Calculated properties

| Crystal | Space group | Case | Theory | Remark | Result |
|---|---|---|---|---|---|
| ScGaP<sub>2</sub>O<sub>8</sub> | P-4 | - | GGA-PBE | - | average electron effective mass 0.70 m₀ |
| AgCuIn4 | I422 | Mg substituting for Ag, 1 in 4 | GGA-PBE | - | substitution energy E<sub>sub</sub> 0.08 eV |
| Ge3Si | Cm | neutral Ge vacancy (site 6 of 9), 36-atom cell | GGA-PBEsol | - | mean outward NN displacement Δr around the defect -0.333 Å; displacement d<sub>max</sub> of the most displaced host atom 0.469 Å |
| InSe (indium monoselenide) | - | freestanding sheet | r²SCAN+D4 | - | calculated bandgap 2.02 eV |
| HfCoNiSi2 | I-4m2 | (100) surface, 3.7 Å film | AM05 | doubtful: it includes the strain energy of another functional's geometry | surface energy per unit area 2.53 J m⁻² |
| TiPdSi2 | Pmn21 | - | GGA-PBE | - | density of states N(E) averaged over approximately E<sub>F</sub> ± 0.2 eV 0.431 states/eV per atom |
| TaMoCN | P3m1 | (11-20)-oriented surface, 8.7 Å slab | PET-OMat-S (machine-learned potential) | - | surface energy per unit area 2.13 J m⁻² |
| InGaPAs | R3m | (11-20) surface, 8.1 Å film | WC | - | ionization energy 5.03 eV |
| tetragonal lanthanum niobate | - | V<sub>La</sub><sup>×</sup>, 24 atoms per supercell | LDA | - | net magnetic moment of the simulation cell (spin only) 3 μB; highest spin moment of any atom 0.272 μB |
| Sr3AlN3 | P63/m | (0001) surface, 5.3 Å film | PET-OMat-S (machine-learned potential) | - | surface energy per unit area 0.47 J m⁻² |
| CaMgF<sub>4</sub> | Cmmm | (010)-oriented surface, 7.1 Å slab | LAK | - | E<sub>vac</sub> − E<sub>CBM</sub> 2.58 eV |
| TiSiO<sub>4</sub> (titanium orthosilicate) | Cmmm | (100)-oriented surface, 12.5 Å slab | HSE | - | calculated minimum direct band gap 2.774 eV |
| BaSrF<sub>4</sub> | R-3m | (11-20)-oriented surface, 6.4 Å slab | GGA-PBE | - | surface energy per unit area 0.45 J m⁻² |
| WMoSe2S2 | P3m1 | Bi substituting for Se (next to 3 W), 1 in 8 | GGA-PBEsol | doubtful: it includes the strain energy of another functional's geometry | substitution energy E<sub>sub</sub> 2.43 eV |
| Li<sub>2</sub>TeO<sub>3</sub> (lithium tellurite) | C2/c | freestanding sheet, 1 monolayer | PBE+D3 | - | E<sub>vac</sub> − E<sub>CBM</sub> 1.50 eV |
| zinc blende SnGe | - | Ga<sub>Sn</sub>, 1 out of 16 | GGA-PBE | - | substitution energy E<sub>sub</sub> -0.02 eV |